We ran PET-MAD-S 1.6+D3(BJ) (machine-learned potential) on orthorhombic K4SiGeP4 in I222 (-1% axial strain in the [001] direction) and found that its V/N is 26.9 Å³ per atom.
When monoclinic Au10InSn in C2/m is calculated with vdW-DF3-opt2, the formation energy from the elements is -0.05 eV per atom.
When CuNiO2 in C2/m (+0.5% biaxial strain in the (001) plane) is calculated with PBEsol, the V/N is 9.3 Å³ per atom.
We ran LDA on B4NP2As in Pm (remark: doubtful: the gap is so narrow that the bands may be inverted) and found that its hole eff. mass (directional harmonic avg.) is 0.318 m_e.
We ran HSE06 on monoclinic CaMgFe4O6 in C2/m (remark: doubtful: the cell and its end members may not have kept one structure) and found that its ΔH_mix relative to MgFe2O3 (Immm) and CaFe2O3 (Immm) is -8.828 meV atom⁻¹.
We ran HSE06 on cubic Mo2Ru in Fd-3m and found that its average DOS within approximately ±0.4 eV of the Fermi level is 0.546 states/eV per atom and its highest Γ-point phonon frequency of the simulation cell is 378.4 1/cm.
When orthorhombic TaPt5 in Cmmm (at p = 4 GPa) is calculated with r²SCAN+SOC, the average DOS within approximately ±0.2 eV of the Fermi level is 0.676 states/eV per atom.
When Ag3AsSe4 in P-43m is calculated with PET-OMAD-S (machine-learned potential), the bulk modulus B0 is 54 GPa.
We ran r2SCAN on La2YCd3 in P-3m1 and found that its average DOS within approximately ±0.4 eV of the Fermi level is 0.985 states/eV per atom and its ΔH_mix relative to LaCd (Pm-3m) and YCd (Pm-3m) is 17.12 meV atom⁻¹.
When rhombohedral BeCdZn2Te4 in R3m is calculated with r2SCAN, the calculated density is 5.521 g/cc, the average distance from each atom to its closest neighbor is 2.599 angstrom, the lattice constant a is 4.311 angstrom, the length of lattice vector c is 42.74 angstrom and the mean Te-site bond distance (CN = 4) is 2.655 angstrom.
When La2Al3Ge in Pmm2 is calculated with r2SCAN, the electron-phonon interaction constant lambda is 0.360 and the electron mean free path at room temperature is 6.302 nm.
When trigonal Hf2NbSe2Te4 in P3m1 (under uniaxial strain of +1.5% in the [11-20] direction, other dimensions fixed) is calculated with TM, the theoretical E_gap is 0.00 eV.